SevenNet-0 (machine-learned potential) run on Ga2Al3 in R-3m finished: volume = 17.2 Å³ per atom
r2SCAN meta-GGA run on CdZn2S2Se in I-4m2, pressure: 2 GPa finished: a-axis lattice constant = 3.935 Å, unit-cell parameter c = 16.94 Å, mass per unit volume = 4.890 g/cm^3, average nearest-neighbor distance = 2.380 Å, shortest Se–neighbor distance in the first coordination shell = 2.423 Å, largest Se–ligand distance in the first coordination shell = 2.423 Å
Stillinger-Weber (force field) run on CdZn3Se3Te in R3m finished: lowest Γ-point phonon frequency excluding acoustic modes (imaginary reported as negative) = 96.14 cm^-1
optB86b-vdW run on KAgC2 in P4/mmm finished: volume = 23.5 Å³ per atom
BEEF-vdW run on YScSeS in Pm finished: E_f = -1.80 eV per atom
r2SCAN meta-GGA run on Tl4InBr3I2 in C2/m (remark: without LO-TO splitting) finished: highest-frequency Γ mode without LO–TO splitting = 93 cm^-1
vdW-DF-cx run on CuC2NH2Br in P-1, +2.4% biaxial strain in (010), no Poisson relaxation finished: calculated min. direct gap = 1.105 eV
SevenNet-0 (machine-learned potential) run on MgPb3Ga4O10 in P1 finished: E_f = -1.67 eV per atom
r2SCAN meta-GGA run on ZnInPS in R3m, same cell size and shape as ZnGaPS finished: static dielectric constant ε_0 = 9.5
HSE06 hybrid DFT run on ZrTiC in C2/m finished: E_f = -0.74 eV per atom
HSE06+D3 run on CaN2Cl2 in C2/m, +0.8% isotropic strain within the (001) plane finished: a-axis lattice constant = 7.164 Å, b-axis length = 4.134 Å, unit-cell parameter c = 9.134 Å, mass per unit volume = 1.725 g/cm^3, average nearest-neighbor distance = 2.095 Å, shortest N–neighbor distance in the first coordination shell = 1.102 Å
r2SCAN meta-GGA run on Fe6SiGe2 in P-62m finished: C13 = 137.8 GPa, C33 = 205.6 GPa, C44 = 91.29 GPa, highest spin moment of any atom = 2.658 Bohr magnetons, polycrystalline Poisson's ratio ν (Hill average) = 0.331, longitudinal wave velocity of the polycrystalline aggregate = 5.844 km/s
r2SCAN meta-GGA run on 4H hexagonal metallic silver (remark: without LO-TO splitting) finished: highest-frequency Γ mode without LO–TO splitting = 168 cm^-1
r2SCAN meta-GGA run on TaNbGe2Si2 in Amm2 finished: mass per unit volume = 8.554 g/cm^3, average nearest-neighbor distance = 2.719 Å, a-axis lattice constant = 4.710 Å, b-axis length = 4.710 Å, unit-cell parameter c = 8.319 Å, average Nb-site bond length (10 nearest neighbors) = 2.740 Å
r2SCAN+rVV10 run on CsClF6 in R-3m, uniaxially strained by -2% along [11-20] finished: volume = 16.8 Å³ per atom
HLE17 run on Ge4SSeTe2 in Pm finished: m_h* (harmonic average over directions) = 1.490 m_e